HSE06 gives ordered Zn₀.₅Cd₀.₅Te (space group P4̄m2) ((2,2) superlattice) a computed bandgap energy of 1.79 eV.
PBEsol gives NiAs-type ScTe (space group P63/mmc) (+2% uniaxial strain along [1-100]) a volume of 24.8 Å³ per atom.
r2SCAN gives AuAg₂Zn (space group P4/mmm) (using the AuCu₂Zn cell parameters) a ρλ perpendicular to the c-axis of 8.087 10⁻¹⁶ Ω m² and a c-axis resistivity scaling figure of merit (ρ_0λ) of 8.893 10⁻¹⁶ Ω m².
HSEsol gives chalcopyrite GaAlAs2 (space group I-42d) a computed bandgap energy of 2.01 eV.
r2SCAN+rVV10 gives SnSb₂Te₄ (space group R3̄m) (uniaxial strain ε = -0.5% along [11̄00]) a lowest zone-center optical phonon frequency (negative if imaginary) of 33.22 cm^-1.
rev-vdW-DF2 predicts that SnC (space group P4₂/mnm) (remark: without LO-TO splitting) has a highest Γ-point phonon frequency of 674 cm^-1.
HSE12s predicts that Sr₃CuAg₂As₃ (space group R32) ((101̄0) biaxial strain, ε = -2%) has an electronic density of states near the Fermi level (within about 0.2 eV) of 0.051 states/eV per atom, a ΔE vs. the undeformed cell of 7.188 meV/atom and a mean in-plane normal stress in the tension-positive convention of -2.430 GPa.
PET-OMAD-S (machine-learned potential) predicts that L10 AuCu (space group P4/mmm) (uniaxial strain ε = -2% along [100]) has a lowest zone-center optical phonon frequency (negative if imaginary) of 138.0 cm^-1.
PBEsol predicts that GdFe₂Si₂ (space group I4/mmm) (using the LaFe₂Si₂ cell parameters) has an electronic density of states near the Fermi level (within about 0.2 eV) of 0.957 states/eV per atom, a spin polarization near E_F of 7.13 % and a maximum local spin moment of 6.988 Bohr magnetons.
PBEsol+DMFT gives MnCoNi₃ (space group Cm) a long-time d-shell moment in the paramagnet (maximum over sites) of 3.072 Bohr magnetons and a largest unscreened (instantaneous) d-shell local moment of 3.354 Bohr magnetons.
HSE06 predicts that Li₂CuBi (space group Cmcm) has an E_form of -0.37 eV per atom.
HSE06 gives Mn₂Bi (space group P4/nmm) (remark: not the ground state) an electronic density of states near the Fermi level (within about 0.2 eV) of 0.247 states/eV per atom, a spin polarization near E_F of -2.59 % and a maximum local spin moment of 4.541 Bohr magnetons.
HSE06 predicts that SrThBr₆ (space group R3̄) ((0001) biaxial strain, ε = +2%) has a computed lowest direct bandgap of 5.561 eV.
EV93 gives CaHgSe₂ (space group R3̄m) (remark: doubtful) a m_e* of 0.14 m_e.
HSE12s gives Cs₂AgCuTe₂ (space group Amm2) a computed bandgap energy of 1.40 eV.
mTASK predicts that Cu₂Al₂SSe₃ (space group C2) has a harmonic mean of the directional hole effective masses of 0.837 m_e.
r2SCAN+SOC gives Li₃CeBi₂ (space group P3̄m1) ((101̄0) biaxial strain, ε = +1.5%) a maximum local spin moment of 1.019 Bohr magnetons and a largest magnitude of the atomic orbital moment μ_L of 0.229 Bohr magnetons.
PBEsol gives NiAg₂ (space group I4/mmm) a C44 of 73.75 GPa, a Poisson's ratio (Hill) of 0.360, a speed of sound (longitudinal, polycrystalline) of 4.422 km/s, a transverse acoustic velocity v_T in polycrystalline form of 2.070 km/s and a Debye temperature derived from elastic moduli of 284.6 K.
HSE06 gives CdHfAs₂ (space group R3̄m) an E_form of -0.54 eV per atom.
HISS gives PbSe₂ (space group Pa3̄) (remark: without LO-TO splitting) a highest Γ-point phonon frequency of 293 cm^-1.
PBEsol gives RuRh₂Zn (space group P4/mmm) a lowest zone-center optical phonon frequency (negative if imaginary) of 146.6 cm^-1, a basal-plane resistivity due to electron-phonon scattering at 300 K of 9.142 micro-ohm cm, a 300 K lattice-scattering resistivity along c of 13.06 micro-ohm cm, an e-ph coupling constant of 0.293 and an electronic mean free path ℓ at 300 K of 9.830 nm.
rVV10 gives Bi₂OS₂ (space group P4/nmm) ((001) in-plane biaxial strain of +3%, no out-of-plane cell relaxation) a lowest zone-center optical phonon frequency (negative if imaginary) of -87.85 cm^-1.
rVV10 predicts that Sn₃Se₄Te₂ (space group C2/m) has a computed bandgap energy of 0.00 eV.
r2SCAN predicts that Tl₂ZrF₆ (space group P3̄m1) ((0001) in-plane biaxial strain of +3%, no out-of-plane cell relaxation) (remark: without LO-TO splitting) has a highest Γ-point phonon frequency of 562 cm^-1.